Formula & Space group & Case & Theory & Remark & Result \\
\hline
α-quartz silica & P3$_2$21 & Al–Cu defect pair (Al$_{Si}$–Cu$_{i}$), charge +1, spin 1/2, about C1 symmetry, nucleus: O with 1 Si at 1.64 Å, 1 Al at 1.81 Å and 1 Cu at 1.86 Å, 1.86 Å from the atom with the most spin & HSE06 hybrid DFT & - & isotropic ¹⁷O hyperfine coupling a -31.6 MHz; axial ¹⁷O hyperfine coupling b (A∥ = a + 2b) -14.0 MHz; quadrupole coupling eQVzz/h of ¹⁷O 4.76 MHz; field-gradient asymmetry η 0.40; net spin on the atom (in its Voronoi cell) 0.074 electrons; net s spin on the atom (in its PAW sphere) 0.004 electrons \\
perovskite CaHfO3 & - & stress-free, space group Pnma, pseudocubic axes a ≤ b ≤ c, single domain at 0 K and fixed strain & DFT-LDA & - & static permittivity along a 38.6; static permittivity along b 23.9; static permittivity along c 23.9 \\
non-crystalline Al$_2$O$_3$ with 7.2 surface OH groups per square nanometer & - & reaction [C4H12NSi]* + Mo(C6H6)2 → [C4H12NSi]Mo(C6H6)* + C6H6 at a full inhibitor layer of bis(dimethylamino)dimethylsilane (bound by SiMe2(NMe2)2 + H* → SiC4H12N* + C2H7N; 1.8 per nm²), less one molecule per cell,, 1.11 nm² cell, gas at 10 Pa & transition-state theory on HSE06-D3(BJ)//r²SCAN+rVV10 & not checked against measurements; a structure isn't fully relaxed; an unconfirmed saddle; one patch of a glass that a learned potential made; the slab has a lower form; with estimated vibrations & log10 of the net rate per site in s⁻¹, ignoring competing reactions (150 °C) -25.1; log10 of the net rate per site in s⁻¹, ignoring competing reactions (250 °C) -19.9; log10 of the net rate per site in s⁻¹, ignoring competing reactions (350 °C) -16.5 \\
w-GaN & - & (0001) film at 0% biaxial strain, single domain & r2SCAN meta-GGA & not checked against measurements & piezoelectric constant e33 0.73 C/m²; piezoelectric constant e31 -0.41 C/m²; piezoelectric constant e15 -0.28 C/m²; piezoelectric constant e31,f of a clamped film -0.58 C/m² \\